| formula | symmetry | case | method | remark | average volume per atom [Å³/atom] |
|---|---|---|---|---|---|
| LaNa$_{2}$BiS$_{4}$ | P$\bar{1}$, No. 2 | -3% [001] uniaxial strain | r²SCAN | - | 24 |
| ReCo$_{3}$ | P6$_{3}$/mmc, No. 194 | - | r²SCAN | doubtful | 11 |